First-principles data

formula; case; method; remark; result
pristine Ru(0001); "B atom (in BCl2; bonded to 2 Cl, and to 3 Ru of the surface) of the adsorbed product of the step BCl3 → BCl2* + Cl*, surface coverage 0.99 nm⁻²"; r2SCAN+rVV10; the product may have lower forms; "B-Cl bond distance 1.89 Å; closest B–Ru contact distance to the surface 2.10 Å; maximum B–Ru bond distance to the substrate 2.19 Å; z − z(top heavy atom of the adsorbate-free surface) 1.5 Å"
gaseous Sn(OH)(acac); name: (acetylacetonato)(hydroxo)tin; binary-encounter-Bethe (BEB) theory on Hartree-Fock orbitals with an ωB97M-V threshold; not checked against measurements; "rate coefficient for ionization by electron impact (Maxwell–Boltzmann distribution, k_BT_e = 2 eV) 4.9e-16 m³/s; rate coefficient for ionization by electron impact (Maxwell–Boltzmann distribution, k_BT_e = 3 eV) 3.6e-15 m³/s; rate coefficient for ionization by electron impact (Maxwell–Boltzmann distribution, k_BT_e = 5 eV) 2.3e-14 m³/s; rate coefficient for ionization by electron impact (Maxwell–Boltzmann distribution, k_BT_e = 10 eV) 1.2e-13 m³/s"
the gas-phase dissociative electron attachment e⁻ + MoCl3(OEt) → MoCl3⁻ + OEt; -; B2GP-PLYP-D3(BJ)//ωB97X-D3(BJ); "not checked against measurements; a structure keeps a stray imaginary mode"; thermodynamic threshold energy at 0 K 1.09 eV
amorphous In-Ga-Zn oxide (In:Ga:Zn = 2:1:3); O atom (neighbours Zn at 1.90 Å (which has 4 O), Zn at 1.92 Å (5 O), In at 2.17 Å (6 O), Zn at 2.50 Å (5 O)), defect-free, quenched sample 1; r2SCAN ΔSCF; "not checked against measurements; a learned potential made the glass"; O 1s core-level shift (CLS) from the mean O binding energy in the pristine film -1.12 eV